DFT results

We ran r2SCAN meta-GGA on Rh$_{2}$Si/6H-SiC(000$\bar{1}$) and found that its interface energy per unit area is 1.37 J/m2. We ran r2SCAN meta-GGA on Tb/AlSb(110) and found that its interface energy per unit area is -1.87 J/m2. When Zn/diamond(001) is calculated with r2SCAN meta-GGA, the interface energy per unit area is 3.83 J/m2. We ran r2SCAN meta-GGA on YIr/GaN(000$\bar{1}$) and found that its interface energy per unit area is 0.89 J/m2. We ran r2SCAN meta-GGA on PdIn/CdZnTe$_{2}$(001) and found that its interface energy per unit area is 0.72 J/m2. We ran r2SCAN meta-GGA on IrO$_{2}$/AlN(10$\bar{1}$0) and found that its interface energy per unit area is -1.73 J/m2. When V$_{3}$Pt/AlSb(110) is calculated with r2SCAN meta-GGA, the interface energy per unit area is 0.56 J/m2. When Tm/ZnS(110) is calculated with r2SCAN meta-GGA, the interface energy per unit area is -2.99 J/m2. When Cr$_{3}$Ge/4H-SiC(000$\bar{1}$) is calculated with r2SCAN meta-GGA, the interface energy per unit area is 2.38 J/m2. We ran r2SCAN meta-GGA on Nb/InP(001) and found that its interface energy per unit area is -0.58 J/m2. We ran r2SCAN meta-GGA on C$_{49}$-TiSi$_{2}$/Si(110), with segregated Sb and found that its interface energy per unit area is 1.42 J/m2. We ran r2SCAN meta-GGA on NiBi$_{2}$/AlN(10$\bar{1}$0) and found that its interface energy per unit area is 2.20 J/m2.